Computed values

At the r²SCAN+rVV10 level, the etch step H(g) → H (on its neighbour Si), with the surface's Ge-Si parted (the first reaction of H• near the Ge-Si dimer bond of (*Si)2(*SiF)GeF) on Si0.5Ge0.5(100)-(2×1) with its dimer atoms each bearing one F (near the site: one Si atom starts bonded to F at 1.59, Ge at 2.38, Ge at 2.39, Ge at 2.46 Å, 1.22 nm² cell) (remark: its electronic state is in doubt; one random arrangement of the alloy) shows a ZPE(product) − ZPE(separated reactants) of 0.20 eV.
At the r²SCAN+rVV10 level, the etch step (*Si)(*SiH)2SiH → the surface without it + SiH2(g) (SiH2 leaving, with its neighbour's H) on Si(110), with one H on each top Si atom (1.25 nm² cell) (remark: for the first to leave a perfect terrace) shows a ZPE correction to ΔE to the separated products of -0.22 eV.
According to r²SCAN+rVV10, the ligand transfer F* + AlCl(CH3)2 → Cl* + AlF(CH3)2, which hands Cl to a top Al atom (originally bonded to 5 F) on 5-fold site of α-AlF3(01-12) (surface area of 1.92 nm² per cell) (remark: the ligand ends on another atom) has a ZPVE correction to ΔE_rxn (separated products relative to separated reactants) of -0.01 eV.